DFT results

According to CCSD(T)//ωB97X-D3(BJ), the gas-phase dissociative ionization e⁻ + CoI(CO)2 → Co(CO)2⁺ + I + 2 e⁻ (remark: not checked against measurements) has a thermochemical reaction threshold ΔE(0 K) of 9.65 eV.
According to ωB97M-V//ωB97X-D3(BJ), the reaction LaBr2(NH2)(g) + e⁻ → LaBr2⁺(g) + NH2⁻(g) + e⁻ (remark: not checked against measurements) has a thermochemical reaction threshold ΔE(0 K) of 9.57 eV.
At the r²SCAN-D4//ωB97X-D3(BJ) level, the gas-phase ion-pair dissociation e⁻ + GeH3(CF3) → GeH2(CF3)⁺ + H⁻ + e⁻ (remark: not checked against measurements) shows a thermochemical reaction threshold ΔE(0 K) of 11.32 eV.
At the CCSD(T)//ωB97X-D3(BJ) level, the gas-phase dissociative electron attachment e⁻ + PhOMe → OPh⁻ + CH3 (parent molecule: anisole) (remark: not checked against measurements) shows a thermochemical reaction threshold ΔE(0 K) of 0.48 eV.
According to CCSD(T)//ωB97X-D3(BJ), the gas-phase dissociative ionization e⁻ + Mg(OMe) → Mg⁺ + OCH3 + 2 e⁻ (remark: not checked against measurements) has a thermochemical reaction threshold ΔE(0 K) of 10.18 eV.
According to PBE0-D3(BJ)//ωB97X-D3(BJ), the gas-phase ion-pair dissociation e⁻ + CoBr(CO)3 → Co(CO)3⁺ + Br⁻ + e⁻ (remark: not checked against measurements; a ground state's spin is unsure) has a thermochemical reaction threshold ΔE(0 K) of 6.92 eV.
At the B2GP-PLYP-D3(BJ)//ωB97X-D3(BJ) level, the gas-phase DEA reaction SnO(OH) + e⁻ → Sn(OH)⁻ + O (remark: not checked against measurements) shows a thermochemical reaction threshold ΔE(0 K) of 2.66 eV.
At the r²SCAN-D4//ωB97X-D3(BJ) level, the gas-phase dissociative electron attachment e⁻ + HfClBr2 → HfClBr + Br⁻ (remark: not checked against measurements) shows a thermochemical reaction threshold ΔE(0 K) of 1.42 eV.
At the ωB97M-V//ωB97X-D3(BJ) level, the gas-phase dissociative ionization e⁻ + AlMe(SH) → AlMe⁺ + SH + 2 e⁻ (remark: not checked against measurements) shows a thermochemical reaction threshold ΔE(0 K) of 10.17 eV.
According to PBE0-D3(BJ)//ωB97X-D3(BJ), the gas-phase electron-impact dissociative ionization e + GaF(OH) → GaF⁺ + OH + 2e (remark: not checked against measurements) has a thermochemical reaction threshold ΔE(0 K) of 12.38 eV.
According to r²SCAN-D4//ωB97X-D3(BJ), electron ionization of gaseous GeH(NH2) with neutral loss of GeH to leave NH2⁺ and 2 free electrons (remark: not checked against measurements) has a thermochemical reaction threshold ΔE(0 K) of 14.74 eV.
According to B2GP-PLYP-D3(BJ)//ωB97X-D3(BJ), the gas-phase dissociative electron attachment e⁻ + SeMe(SiH3) → SeMe⁻ + SiH3 (remark: not checked against measurements) has a thermochemical reaction threshold ΔE(0 K) of 1.45 eV.
According to B2GP-PLYP-D3(BJ)//ωB97X-D3(BJ), the gas-phase dissociative ionization e⁻ + Ti(CH2SiMe3)Cl3 → Ti(CH2SiMe3)Cl2 + Cl⁺ + 2 e⁻ (remark: not checked against measurements) has a thermochemical reaction threshold ΔE(0 K) of 17.26 eV.
According to ωB97M-V//ωB97X-D3(BJ), e + GeHF → H + GeF+ + 2e (dissociative ionization, gas phase) (remark: not checked against measurements) has a thermochemical reaction threshold ΔE(0 K) of 10.23 eV.
According to ωB97M-V//ωB97X-D3(BJ), the reaction Co(CO)3(NO)(g) + e⁻ → Co(CO)3⁺(g) + NO⁻(g) + e⁻ (remark: not checked against measurements; far from the other functionals; spin-contaminated) has a thermochemical reaction threshold ΔE(0 K) of 8.33 eV.
According to r²SCAN-D4//ωB97X-D3(BJ), the gas-phase dissociative electron attachment e⁻ + MoO2Cl → MoOCl⁻ + O (remark: not checked against measurements; a ground state's spin is unsure) has a thermochemical reaction threshold ΔE(0 K) of 5.20 eV.
At the B2GP-PLYP-D3(BJ)//ωB97X-D3(BJ) level, the gas-phase ion-pair formation e⁻ + SiCl(OEt) → Si(OEt)⁺ + Cl⁻ + e⁻ (remark: not checked against measurements) shows a thermochemical reaction threshold ΔE(0 K) of 7.11 eV.
According to CCSD(T)//ωB97X-D3(BJ), the gas-phase electron-impact dissociative ionization e + GeF3(NH2) → GeF3⁺ + NH2 + 2e (remark: not checked against measurements) has a thermochemical reaction threshold ΔE(0 K) of 14.02 eV.
At the CCSD(T)//ωB97X-D3(BJ) level, the gas-phase electron-impact dissociative ionization e + CrO2(OH)2 → CrO2(OH)⁺ + OH + 2e (remark: not checked against measurements; some of this molecule's thresholds have a large triples correction) shows a thermochemical reaction threshold ΔE(0 K) of 13.66 eV.
At the CCSD(T)//ωB97X-D3(BJ) level, the gas-phase dissociative ionization e⁻ + RuCpCl → RuCl + Cp⁺ + 2 e⁻ (remark: not checked against measurements; a large triples correction) shows a thermochemical reaction threshold ΔE(0 K) of 13.24 eV.
At the CCSD(T)//ωB97X-D3(BJ) level, the gas-phase dissociative ionization e⁻ + SiF2Cl → SiFCl + F⁺ + 2 e⁻ (remark: not checked against measurements) shows a thermochemical reaction threshold ΔE(0 K) of 21.91 eV.
According to B2GP-PLYP-D3(BJ)//ωB97X-D3(BJ), the gas-phase dissociative ionization e⁻ + ZrCl3(OiPr) → ZrCl3⁺ + OiPr + 2 e⁻ (remark: not checked against measurements) has a thermochemical reaction threshold ΔE(0 K) of 13.08 eV.
At the r²SCAN-D4//ωB97X-D3(BJ) level, the fragmentation of an isolated (SiH3)2O molecule into SiH3⁻ and SiH3O upon electron attachment (remark: not checked against measurements) shows a thermochemical reaction threshold ΔE(0 K) of 3.87 eV.
According to B2GP-PLYP-D3(BJ)//ωB97X-D3(BJ), the gas-phase ion-pair formation e⁻ + IrMeF → IrF⁻ + CH3⁺ + e⁻ (remark: not checked against measurements; a ground state's spin is unsure) has a thermochemical reaction threshold ΔE(0 K) of 10.88 eV.
At the CCSD(T)//ωB97X-D3(BJ) level, the gas-phase electron-impact dissociative ionization e + Mg(SiH3)2 → Mg(SiH3)⁺ + SiH3 + 2e (remark: not checked against measurements) shows a thermochemical reaction threshold ΔE(0 K) of 8.99 eV.
At the PBE0-D3(BJ)//ωB97X-D3(BJ) level, the gas-phase dissociative electron attachment e⁻ + NHBr → NH + Br⁻ (remark: not checked against measurements) shows a thermochemical reaction threshold ΔE(0 K) of -1.02 eV.
According to B2GP-PLYP-D3(BJ)//ωB97X-D3(BJ), the gas-phase ion-pair formation e⁻ + Si(SiMe3)Cl3 → SiCl3⁻ + SiMe3⁺ + e⁻ (remark: not checked against measurements) has a thermochemical reaction threshold ΔE(0 K) of 6.89 eV.
According to CCSD(T)//ωB97X-D3(BJ), the gas-phase dissociative electron attachment e⁻ + ZnEtBr → ZnBr⁻ + C2H5 (remark: not checked against measurements) has a thermochemical reaction threshold ΔE(0 K) of 0.79 eV.
At the B2GP-PLYP-D3(BJ)//ωB97X-D3(BJ) level, dissociative electron attachment to gas-phase HfF2Cl yielding F⁻ and HfFCl (remark: not checked against measurements) shows a thermochemical reaction threshold ΔE(0 K) of 3.44 eV.
At the r²SCAN-D4//ωB97X-D3(BJ) level, the gas-phase DEA reaction RuClBr3 + e⁻ → RuClBr2⁻ + Br (remark: not checked against measurements) shows a thermochemical reaction threshold ΔE(0 K) of -1.21 eV.
According to r²SCAN-D4//ωB97X-D3(BJ), the gas-phase dissociative ionization e⁻ + Ta(O)Me3 → Ta(O)Me2 + CH3⁺ + 2 e⁻ (remark: not checked against measurements) has a thermochemical reaction threshold ΔE(0 K) of 13.48 eV.
According to PBE0-D3(BJ)//ωB97X-D3(BJ), the gas-phase dissociative electron attachment e⁻ + CuH(hfac) → CuH + hfac⁻ (hfac: hexafluoroacetylacetonato) (remark: not checked against measurements) has a thermochemical reaction threshold ΔE(0 K) of -1.15 eV.